{"compound": "NiPd3Sn2", "space_group": "Ibam", "method": "r2SCAN", "absorption of a small sphere in water (400 to 700 nm) [μm²/μm³]": 19, "absorption of a small sphere in water (700 to 1350 nm) [μm²/μm³]": 3.9}
{"compound": "orthorhombic Ca3Al2Ge2", "space_group": "Immm", "method": "r2SCAN", "states at the Fermi level per eV per atom of its element (Ca 3d)": 0.28, "states at the Fermi level per eV per atom of its element (Al 3p)": 0.22, "states at the Fermi level per eV per atom of its element (Ge 4s)": 0.001, "states at the Fermi level per eV per atom of its element (Ge 4p)": 0.13}
{"compound": "monoclinic Sr2In3Ge", "space_group": "Cm", "method": "r2SCAN", "elastic constant (C44) [GPa]": 31.7, "elastic constant (C55) [GPa]": 21.9, "elastic constant (C66) [GPa]": 19.6, "elastic constant (C15) [GPa]": -8.7, "elastic constant (C25) [GPa]": 9.3, "elastic constant (C35) [GPa]": -2.3}
{"compound": "trigonal LiAcIr2Ga2", "space_group": "P-3m1", "method": "r2SCAN", "unscreened plasma energy of free electrons [eV]": 5.02, "least unscreened plasma energy over polarisations [eV]": 4.25, "lowest plasmon [eV]": 13.08, "plasmonic quality −ε1/ε2 at 633 nm": 0.40, "sunlight absorbed by an opaque piece [%]": 36, "daylight through a 10 nm film [%]": 22}
{"compound": "LaY2Mg", "space_group": "Immm", "method": "r2SCAN", "elastic constant (C11) [GPa]": 60.4, "elastic constant (C12) [GPa]": 28.1, "elastic constant (C13) [GPa]": 23.7, "elastic constant (C22) [GPa]": 76.4, "elastic constant (C23) [GPa]": 9.8, "elastic constant (C33) [GPa]": 65.9}
{"compound": "orthorhombic CaLaIr2Al", "space_group": "Imm2", "method": "r2SCAN", "wavelength (dip in reflectance) [nm]": 480, "reflectance (dip in reflectance) [%]": 43}
{"compound": "PbBiIO6", "space_group": "P312", "method": "r2SCAN shifted to the HSE06 gap", "refractive index at 589 nm (across c)": 2.30, "refractive index at 589 nm (along c)": 2.14}
{"compound": "monoclinic Na3BiNp2Se6", "space_group": "C2/m", "method": "r2SCAN+rVV10", "electrons per atom (filled shells, Bi 6s)": 2.0, "band centre from the valence band top (filled shells, Bi 6s) [eV]": -10.87, "electrons per atom (filled shells, Bi 6p)": 2.2, "electrons per atom (filled shells, Np 6d)": 1.9, "electrons per atom (filled shells, Np 5f)": 4.2, "band centre from the valence band top (filled shells, Np 5f) [eV]": -0.42}
{"compound": "monoclinic Ni3Te4", "space_group": "C2/m", "method": "r2SCAN", "states at the Fermi level per eV per atom of its element (Ni 3d)": 0.56, "states at the Fermi level per eV per atom of its element (Te 5s)": 0.034, "states at the Fermi level per eV per atom of its element (Te 5p)": 0.44}
{"compound": "tetragonal Ca2NiPd3Sb4", "space_group": "P-4m2", "method": "r2SCAN", "colour CIELAB (L*)": 70, "colour CIELAB (a*)": 12, "colour CIELAB (b*)": 6, "colour CIELAB (C*)": 13}
{"compound": "orthorhombic NbCrNi", "space_group": "Amm2", "method": "r2SCAN", "plasma frequency [eV]": 2.13, "rms Fermi velocity [×10⁵ m/s]": 1.57, "resistivity times mean free path [×10⁻¹⁶ Ω m²]": 18.9, "lowest plasma frequency [eV]": 2.01, "highest plasma frequency [eV]": 2.24, "resistivity times mean free path along best axis [×10⁻¹⁶ Ω m²]": 17.9}
{"compound": "rhombohedral BiMn2InO6", "space_group": "R3", "method": "r2SCAN+U shifted to the HSE06 gap", "refractive index at long wavelengths": 3.00, "electronic permittivity": 9.01, "refractive index at 589 nm": 2.11, "birefringence at long wavelengths": 0.045, "birefringence at 589 nm": 0.328, "onset of direct absorption at 1 per μm [eV]": 1.50}
{"compound": "tetragonal MnF3", "space_group": "P4/m", "method": "r2SCAN+U", "electrons per atom (filled shells, Mn 3d)": 4.7, "band centre from the valence band top (filled shells, Mn 3d) [eV]": -3.99, "electrons per atom (filled shells, F 2p)": 5.6, "band centre from the valence band top (filled shells, F 2p) [eV]": -4.12}
{"compound": "tetragonal FrNa2F3", "space_group": "I4/mmm", "method": "r2SCAN", "formation energy [eV/atom]": -2.86}
{"compound": "orthorhombic Sr3Ni2In3", "space_group": "Cmcm", "method": "r2SCAN", "colour CIELAB (L*)": 80, "colour CIELAB (a*)": 0.00, "colour CIELAB (b*)": 3, "colour CIELAB (C*)": 4}
{"compound": "BaSrNi", "space_group": "P21/m", "method": "r2SCAN+rVV10", "plasma frequency [eV]": 1.85, "rms Fermi velocity [×10⁵ m/s]": 2.84, "resistivity times mean free path [×10⁻¹⁶ Ω m²]": 44.3, "lowest plasma frequency [eV]": 1.20, "highest plasma frequency [eV]": 2.27, "resistivity times mean free path along best axis [×10⁻¹⁶ Ω m²]": 27.7}